Relaxed structures from a DFT study of the Ga vacancy at the Ga core of the 90° Shockley partial in GaSb (F-43m)

They can include metastable forms and reference structures, such as a clean host or a free molecule. Learned potentials proposed many of the starting structures, and made any amorphous part.

The defect in the dipole's cell (Ga287Sb288, charge +1), relaxed in r2SCAN:
575
Lattice="21.2393 -21.3152 0.0118 23.7565 21.3152 -0.032 0 0 17.3492" pbc="T T T"
Sb 22.137 -18.205 0.026
Ga 24.614 -17.307 0.034
Sb 24.494 -14.652 0.021
Sb 16.974 -14.637 0.016
Ga 19.484 -13.749 0.019
Ga 26.96 -13.723 0.023
Sb 11.88 -11.094 0.023
Sb 19.443 -11.086 0.008
Sb 26.923 -11.081 0.007
Ga 21.953 -10.206 0.008
Sb 29.43 -7.571 -0.003
Sb 21.982 -7.546 -0.001
Ga 24.489 -6.656 -0.001
Ga 31.92 -6.706 0.017
Ga 9.36 -6.552 0.017
Sb 31.967 -4.055 0.014
Sb 24.604 -3.995 -0.008
Sb 9.324 -3.864 0.023
Ga 4.17 -3.099 0.025
Ga 27.115 -3.099 -0.011
Ga 1.27 0.455 0.048
Sb 8.272 3.117 0.024
Sb 38.351 3.06 0.009
Ga 10.719 3.988 -0.01
Ga 25.362 4.015 -0.012
Ga 40.849 4.017 -0.002
Sb 10.681 6.648 -0.001
Sb 18.005 6.621 -0.005
Sb 33.093 6.605 0.024
Sb 25.495 6.674 -0.007
Ga 20.501 7.525 -0.009
Ga 35.625 7.523 -0.003
Ga 28.021 7.561 0
Sb 13.129 10.169 -0.007
Sb 20.555 10.182 -0.002
Sb 28.077 10.23 -0.002
Ga 15.611 11.036 0.026
Ga 23.046 11.094 -0.008
Ga 30.598 11.129 0.013
Sb 23.026 13.755 -0.009
Sb 30.601 13.811 -0.002
Ga 18.059 14.568 -0.015
Ga 25.521 14.655 -0.01
Sb 25.427 17.315 -0.014
Ga 20.411 18.18 -0.013
Sb 3.828 -0.442 0.127
Ga 33.067 3.909 0.068
Sb 15.587 13.674 0.067
Ga 34.468 -3.264 0.188
Ga 9.006 0.521 0.161
Sb 34.989 -0.684 0.697
Sb 37.631 -0.661 1.922
Sb 13.201 -3.836 2.047
Ga 13.16 -6.537 2.12
Ga 15.797 -3.041 2.12
Sb 31.098 -0.501 2.115
Sb 16.075 -0.389 2.066
Sb 23.698 -0.446 2.132
Ga 18.663 0.446 2.097
Ga 26.256 0.46 2.083
Ga 42.533 0.471 2.145
Sb 19.081 3.084 2.14
Sb 26.619 3.106 2.142
Ga 21.596 3.991 2.141
Ga 9.426 7.575 2.128
Sb 18.395 -18.194 2.184
Ga 20.886 -17.293 2.191
Sb 20.755 -14.641 2.183
Sb 28.196 -14.623 2.176
Ga 15.655 -13.794 2.184
Ga 23.248 -13.756 2.184
Sb 15.649 -11.103 2.173
Sb 23.202 -11.101 2.172
Sb 30.633 -11.109 2.156
Ga 33.129 -10.292 2.165
Ga 10.62 -10.163 2.195
Ga 18.174 -10.207 2.179
Ga 25.691 -10.204 2.176
Sb 33.117 -7.665 2.166
Sb 25.715 -7.553 2.166
Sb 10.634 -7.461 2.186
Sb 18.209 -7.533 2.175
Ga 20.738 -6.658 2.168
Ga 28.209 -6.678 2.161
Sb 20.852 -3.995 2.166
Sb 28.301 -4.021 2.157
Sb 5.49 -3.947 2.195
Ga 38.01 -3.276 2.169
Ga 30.795 -3.16 2.184
Ga 23.38 -3.097 2.155
Ga 8.001 -2.988 2.216
Ga 5.189 0.472 2.247
Sb 11.79 2.923 2.226
Sb 4.614 3.101 2.19
Ga 36.934 3.857 2.17
Ga 14.16 4.02 2.176
Ga 29.194 3.968 2.155
Ga 7.047 4.056 2.177
Sb 21.739 6.647 2.156
Sb 29.288 6.644 2.159
Sb 36.883 6.568 2.159
Sb 14.306 6.666 2.176
Ga 16.803 7.505 2.171
Ga 31.834 7.506 2.204
Ga 24.244 7.559 2.157
Sb 16.835 10.152 2.186
Sb 24.302 10.221 2.162
Sb 31.866 10.204 2.179
Ga 19.315 11.062 2.167
Ga 26.811 11.122 2.162
Sb 19.288 13.715 2.167
Sb 26.804 13.788 2.16
Ga 21.765 14.626 2.16
Ga 29.316 14.7 2.165
Sb 21.661 17.282 2.152
Ga 24.133 18.191 2.151
Sb 23.801 20.852 2.166
Ga 35.592 -6.82 2.275
Sb 34.283 3.008 2.291
Sb 35.564 -4.188 2.376
Sb 7.833 -0.316 2.421
Ga 33.545 0.441 2.609
Sb 12.471 -0.117 3.773
Ga 11.965 -2.834 4.203
Ga 29.862 0.445 4.233
Ga 38.666 0.45 4.204
Sb 16.971 -14.652 4.346
Ga 19.483 -13.763 4.348
Sb 19.448 -11.101 4.339
Sb 26.906 -11.12 4.343
Ga 29.389 -10.258 4.329
Ga 14.391 -10.161 4.333
Ga 21.956 -10.216 4.34
Sb 21.988 -7.557 4.329
Sb 29.384 -7.625 4.33
Sb 14.411 -7.463 4.305
Ga 31.883 -6.853 4.333
Ga 24.49 -6.659 4.33
Ga 16.952 -6.597 4.333
Sb 31.883 -4.236 4.328
Sb 24.602 -4.003 4.318
Sb 17.026 -3.919 4.327
Ga 19.595 -3.083 4.321
Ga 27.107 -3.111 4.319
Sb 27.37 -0.456 4.288
Sb 41.244 -0.467 4.251
Sb 3.822 -0.445 4.346
Sb 19.848 -0.428 4.319
Ga 1.294 0.459 4.327
Ga 15.002 0.502 4.316
Ga 22.437 0.454 4.3
Sb 15.445 3.129 4.301
Sb 22.825 3.099 4.306
Sb 38.322 3.094 4.322
Ga 17.93 4.001 4.325
Ga 25.363 4.001 4.307
Ga 40.847 4.003 4.312
Ga 10.662 4.133 4.279
Sb 18.032 6.646 4.339
Sb 25.498 6.666 4.319
Sb 10.644 6.753 4.304
Ga 20.521 7.538 4.327
Ga 35.626 7.506 4.338
Ga 13.124 7.582 4.341
Ga 28.025 7.559 4.322
Sb 13.121 10.21 4.34
Sb 20.562 10.187 4.33
Sb 28.082 10.233 4.326
Ga 23.049 11.097 4.33
Ga 30.606 11.142 4.338
Sb 23.022 13.753 4.329
Sb 30.618 13.833 4.331
Ga 18.059 14.59 4.345
Ga 25.514 14.648 4.325
Sb 25.407 17.305 4.32
Ga 20.42 18.195 4.316
Sb 22.136 -18.207 4.358
Ga 24.61 -17.307 4.367
Sb 24.486 -14.658 4.354
Ga 26.961 -13.764 4.355
Sb 11.88 -11.106 4.355
Ga 9.385 -6.506 4.362
Sb 39.225 -4.076 4.362
Sb 9.377 -3.788 4.369
Ga 4.139 -3.107 4.351
Sb 30.425 3.062 4.351
Sb 8.204 3.225 4.384
Sb 33.087 6.594 4.405
Ga 15.621 11.022 4.364
Sb 15.607 13.651 4.404
Ga 34.293 -3.291 4.541
Ga 33.051 3.896 4.465
Ga 8.832 0.662 4.763
Sb 33.8 -0.697 5.066
Ga 11.11 0.648 5.848
Sb 31.142 -0.672 6.255
Sb 13.182 -3.798 6.432
Sb 37.679 -0.506 6.438
Ga 42.518 0.455 6.422
Sb 11.796 3.17 6.442
Sb 18.366 -18.207 6.518
Ga 20.864 -17.312 6.525
Sb 20.743 -14.655 6.521
Sb 28.177 -14.61 6.547
Ga 23.238 -13.77 6.524
Ga 15.705 -13.747 6.515
Sb 15.676 -11.074 6.494
Sb 23.191 -11.114 6.513
Sb 30.628 -11.097 6.503
Ga 33.119 -10.26 6.523
Ga 10.621 -10.171 6.524
Ga 18.196 -10.195 6.501
Ga 25.679 -10.22 6.509
Sb 25.697 -7.571 6.502
Sb 33.114 -7.631 6.528
Sb 10.631 -7.47 6.524
Sb 18.227 -7.529 6.482
Ga 20.751 -6.654 6.491
Ga 28.19 -6.713 6.499
Ga 13.151 -6.518 6.468
Sb 28.251 -4.069 6.496
Sb 5.425 -4.006 6.521
Sb 20.866 -3.994 6.471
Ga 30.742 -3.274 6.475
Ga 37.971 -3.173 6.511
Ga 7.915 -3.056 6.529
Ga 23.392 -3.097 6.482
Ga 15.782 -2.997 6.516
Sb 23.692 -0.446 6.459
Ga 18.611 0.455 6.522
Ga 26.215 0.475 6.463
Sb 4.583 3.115 6.538
Sb 19.112 3.088 6.493
Sb 26.592 3.117 6.487
Ga 14.281 4.019 6.479
Ga 21.622 3.988 6.484
Ga 29.149 4.001 6.487
Ga 37.042 3.985 6.53
Sb 21.748 6.649 6.494
Sb 14.328 6.664 6.494
Sb 29.269 6.666 6.5
Sb 36.95 6.655 6.504
Ga 16.815 7.53 6.511
Ga 24.252 7.546 6.491
Ga 31.809 7.542 6.54
Ga 9.411 7.584 6.486
Sb 16.846 10.17 6.533
Sb 24.298 10.207 6.496
Sb 31.855 10.225 6.515
Ga 19.33 11.061 6.501
Ga 26.804 11.095 6.497
Sb 19.307 13.706 6.5
Sb 26.777 13.758 6.495
Ga 21.773 14.646 6.496
Ga 29.282 14.65 6.496
Sb 21.67 17.304 6.49
Ga 24.145 18.208 6.491
Sb 23.835 20.871 6.467
Ga 35.601 -6.807 6.578
Sb 35.573 -4.174 6.647
Sb 15.991 -0.332 6.644
Ga 4.863 0.459 6.583
Sb 34.518 3.059 6.635
Ga 7.023 4.071 6.557
Sb 7.339 -0.442 6.652
Ga 35.246 0.487 6.944
Sb 11.029 -0.429 8.293
Ga 30.113 0.449 8.533
Sb 14.437 -7.498 8.616
Ga 16.978 -6.643 8.65
Sb 17.094 -3.979 8.627
Ga 19.644 -3.105 8.644
Ga 11.721 -3.021 8.552
Sb 19.98 -0.457 8.61
Sb 27.52 -0.456 8.572
Sb 41.418 -0.462 8.639
Ga 38.924 0.433 8.558
Ga 22.498 0.459 8.621
Sb 30.456 3.091 8.63
Ga 10.674 4.107 8.62
Sb 10.641 6.729 8.647
Sb 22.115 -18.209 8.703
Ga 24.585 -17.307 8.71
Sb 24.482 -14.652 8.699
Sb 16.977 -14.641 8.689
Ga 19.489 -13.754 8.692
Ga 26.946 -13.717 8.701
Sb 11.879 -11.097 8.695
Sb 19.447 -11.091 8.677
Sb 26.917 -11.076 8.686
Ga 14.4 -10.185 8.656
Ga 21.956 -10.208 8.68
Ga 29.405 -10.202 8.669
Sb 29.427 -7.559 8.673
Sb 21.985 -7.546 8.667
Ga 24.491 -6.653 8.67
Ga 31.92 -6.703 8.689
Ga 9.303 -6.627 8.696
Sb 31.969 -4.051 8.687
Sb 39.221 -4.097 8.657
Sb 9.218 -3.961 8.701
Sb 24.604 -3.992 8.657
Ga 4.153 -3.105 8.707
Ga 27.115 -3.101 8.66
Ga 1.244 0.451 8.727
Sb 8.26 3.116 8.691
Sb 22.84 3.103 8.657
Sb 38.355 3.059 8.684
Sb 15.513 3.243 8.671
Ga 33.064 3.907 8.741
Ga 25.366 4.01 8.66
Ga 40.854 4.013 8.673
Ga 17.99 4.062 8.661
Sb 33.09 6.602 8.697
Sb 18.066 6.693 8.676
Sb 25.491 6.667 8.667
Ga 28.015 7.546 8.674
Ga 35.624 7.52 8.67
Ga 13.127 7.564 8.656
Ga 20.55 7.569 8.666
Sb 13.127 10.189 8.663
Sb 20.577 10.215 8.674
Sb 28.06 10.211 8.673
Ga 15.612 11.051 8.7
Ga 23.063 11.111 8.666
Ga 30.578 11.095 8.689
Sb 15.591 13.687 8.742
Sb 23.029 13.766 8.666
Sb 30.556 13.765 8.674
Ga 18.064 14.577 8.66
Ga 25.521 14.657 8.667
Sb 25.415 17.314 8.665
Ga 20.419 18.186 8.664
Sb 3.786 -0.45 8.801
Ga 8.565 0.44 8.803
Ga 34.471 -3.262 8.862
Ga 14.913 0.686 8.936
Sb 34.993 -0.682 9.372
Ga 12.657 0.673 10.013
Sb 37.636 -0.656 10.597
Sb 13.238 -3.877 10.666
Sb 11.877 3.154 10.737
Sb 15.649 -11.103 10.837
Sb 30.624 -11.089 10.835
Ga 33.124 -10.279 10.836
Ga 18.176 -10.214 10.844
Sb 33.116 -7.656 10.84
Sb 18.214 -7.542 10.833
Sb 25.712 -7.548 10.843
Ga 20.741 -6.661 10.835
Ga 28.209 -6.678 10.844
Ga 13.176 -6.562 10.762
Sb 20.864 -3.997 10.825
Sb 28.298 -4.02 10.834
Ga 38.012 -3.272 10.845
Ga 15.858 -3.053 10.78
Ga 23.389 -3.095 10.824
Sb 31.089 -0.5 10.787
Sb 16.413 -0.434 10.808
Sb 23.709 -0.444 10.792
Ga 18.898 0.45 10.818
Ga 26.261 0.46 10.751
Ga 42.546 0.473 10.837
Sb 19.139 3.104 10.829
Sb 26.618 3.106 10.82
Ga 36.933 3.856 10.844
Ga 7.022 4.049 10.825
Ga 21.635 4.004 10.83
Ga 29.192 3.966 10.831
Ga 14.284 4.152 10.805
Sb 29.286 6.641 10.836
Sb 36.882 6.567 10.833
Sb 21.759 6.658 10.834
Sb 14.352 6.761 10.843
Ga 9.403 7.603 10.801
Ga 16.846 7.566 10.845
Ga 24.257 7.564 10.837
Sb 24.305 10.223 10.839
Ga 19.336 11.092 10.844
Ga 26.809 11.117 10.84
Sb 19.3 13.738 10.845
Sb 26.793 13.78 10.839
Ga 21.775 14.641 10.839
Ga 29.301 14.681 10.848
Sb 21.668 17.294 10.832
Ga 24.139 18.199 10.837
Sb 18.394 -18.193 10.868
Ga 20.885 -17.295 10.877
Sb 20.754 -14.641 10.864
Sb 28.185 -14.626 10.851
Ga 15.655 -13.794 10.853
Ga 23.247 -13.757 10.867
Sb 23.201 -11.1 10.851
Ga 10.621 -10.168 10.869
Ga 25.689 -10.199 10.856
Sb 10.637 -7.471 10.854
Sb 5.466 -3.969 10.88
Ga 30.793 -3.16 10.858
Ga 7.973 -3.028 10.915
Sb 4.59 3.096 10.864
Ga 31.833 7.502 10.881
Sb 16.859 10.197 10.862
Sb 31.865 10.198 10.855
Sb 23.821 20.86 10.872
Ga 35.593 -6.813 10.951
Ga 5.096 0.457 10.956
Sb 34.28 3.008 10.965
Sb 35.565 -4.183 11.052
Sb 7.681 -0.368 11.14
Ga 33.539 0.441 11.28
Sb 12.716 -0.397 12.493
Ga 12.095 -2.982 12.885
Sb 41.243 -0.464 12.932
Ga 29.856 0.445 12.91
Ga 38.665 0.452 12.881
Sb 15.428 3.102 12.943
Ga 10.641 4.121 12.909
Sb 10.652 6.743 12.948
Sb 22.142 -18.206 13.047
Sb 24.488 -14.661 13.038
Sb 16.967 -14.645 13.023
Ga 19.481 -13.759 13.026
Ga 26.963 -13.765 13.032
Sb 11.881 -11.108 13.031
Sb 19.444 -11.097 13.015
Sb 26.908 -11.121 13.021
Ga 29.394 -10.268 13.021
Ga 14.395 -10.167 13.001
Ga 21.953 -10.213 13.016
Sb 21.984 -7.553 13.005
Sb 29.385 -7.631 13.015
Sb 14.418 -7.476 12.966
Ga 31.883 -6.854 13.012
Ga 24.486 -6.655 13.008
Ga 16.965 -6.629 12.999
Ga 9.398 -6.5 13.032
Sb 31.88 -4.236 13.004
Sb 39.226 -4.072 13.039
Sb 17.068 -3.961 12.983
Sb 24.599 -3.998 12.996
Sb 9.433 -3.791 13.036
Ga 4.148 -3.108 13.046
Ga 19.63 -3.098 12.993
Ga 27.105 -3.108 12.998
Sb 19.987 -0.451 13.036
Sb 27.362 -0.453 12.967
Ga 15.188 0.427 12.953
Ga 22.53 0.454 13.003
Sb 22.844 3.105 13.001
Sb 30.422 3.061 13.028
Sb 38.32 3.096 12.999
Sb 8.203 3.198 13.019
Ga 17.909 3.987 12.989
Ga 25.375 4.007 12.994
Ga 40.844 4.008 12.992
Sb 18.033 6.64 13.008
Sb 25.504 6.671 13
Ga 20.521 7.535 13.001
Ga 35.625 7.505 13.013
Ga 13.122 7.611 13.002
Ga 28.03 7.563 13.001
Sb 13.119 10.23 13.014
Sb 20.564 10.187 13.006
Sb 28.087 10.237 13.004
Ga 15.622 11.033 13.039
Ga 23.051 11.098 13.008
Ga 30.611 11.146 13.014
Sb 23.025 13.755 13.008
Sb 30.63 13.836 13.006
Ga 18.061 14.596 13.023
Ga 25.517 14.65 13.008
Sb 25.413 17.308 13.005
Ga 20.42 18.199 12.995
Ga 24.619 -17.311 13.055
Sb 3.85 -0.444 13.108
Ga 1.315 0.46 13.051
Ga 33.048 3.895 13.141
Sb 33.086 6.593 13.082
Sb 15.609 13.66 13.081
Ga 34.289 -3.29 13.217
Ga 8.877 0.643 13.38
Sb 33.793 -0.695 13.74
Ga 11.183 0.628 14.345
Sb 31.138 -0.672 14.931
Sb 13.243 -3.875 15.133
Sb 37.67 -0.507 15.111
Ga 42.51 0.459 15.106
Sb 11.788 3.158 15.06
Ga 14.254 4.033 15.098
Sb 14.324 6.672 15.146
Sb 18.367 -18.202 15.197
Ga 20.867 -17.307 15.207
Sb 20.742 -14.65 15.2
Sb 28.198 -14.615 15.218
Ga 23.238 -13.767 15.202
Ga 15.701 -13.739 15.193
Sb 15.67 -11.065 15.175
Sb 23.189 -11.111 15.19
Sb 30.645 -11.136 15.19
Ga 33.122 -10.264 15.203
Ga 10.623 -10.166 15.2
Ga 18.193 -10.194 15.182
Ga 25.679 -10.221 15.185
Sb 25.695 -7.571 15.178
Sb 33.113 -7.635 15.208
Sb 10.646 -7.467 15.196
Sb 18.224 -7.531 15.168
Ga 20.749 -6.657 15.173
Ga 28.189 -6.714 15.179
Ga 13.179 -6.561 15.154
Sb 28.249 -4.069 15.174
Sb 5.476 -3.979 15.199
Sb 20.869 -3.999 15.163
Ga 30.739 -3.275 15.152
Ga 37.967 -3.173 15.186
Ga 15.828 -3.066 15.167
Ga 23.395 -3.099 15.168
Ga 7.984 -3.032 15.204
Sb 23.718 -0.45 15.177
Sb 16.116 -0.415 15.247
Ga 18.703 0.446 15.198
Ga 26.234 0.477 15.161
Sb 4.624 3.108 15.217
Sb 19.084 3.086 15.169
Sb 26.601 3.12 15.171
Ga 21.604 3.989 15.168
Ga 29.155 4.005 15.167
Ga 37.039 3.987 15.206
Ga 7.064 4.071 15.21
Sb 21.742 6.647 15.172
Sb 29.274 6.67 15.178
Sb 36.948 6.657 15.181
Ga 9.448 7.529 15.167
Ga 16.811 7.526 15.175
Ga 24.249 7.55 15.17
Ga 31.812 7.547 15.217
Sb 16.845 10.166 15.204
Sb 24.302 10.211 15.174
Sb 31.861 10.23 15.191
Ga 19.327 11.057 15.175
Ga 26.811 11.107 15.174
Sb 19.306 13.703 15.175
Sb 26.797 13.771 15.172
Ga 21.771 14.643 15.173
Ga 29.306 14.673 15.173
Sb 21.669 17.301 15.167
Ga 24.143 18.207 15.17
Sb 23.825 20.87 15.161
Ga 35.599 -6.808 15.255
Sb 35.569 -4.176 15.323
Ga 5.018 0.46 15.318
Sb 34.516 3.06 15.31
Sb 7.562 -0.402 15.422
Ga 35.239 0.487 15.618
Sb 11.758 -0.208 16.883
Ga 11.86 -2.889 17.234
Ga 30.123 0.45 17.214
Ga 38.91 0.433 17.231
Ga 29.416 -10.217 17.341
Sb 14.434 -7.494 17.324
Ga 16.976 -6.641 17.342
Sb 39.214 -4.105 17.33
Sb 17.083 -3.979 17.332
Ga 19.634 -3.111 17.334
Sb 19.954 -0.462 17.332
Sb 27.533 -0.457 17.261
Sb 41.397 -0.468 17.309
Ga 14.63 0.541 17.291
Ga 22.481 0.457 17.325
Sb 15.321 3.139 17.326
Sb 22.831 3.102 17.333
Sb 30.462 3.092 17.307
Ga 17.858 3.965 17.33
Ga 13.139 7.537 17.332
Ga 14.399 -10.179 17.35
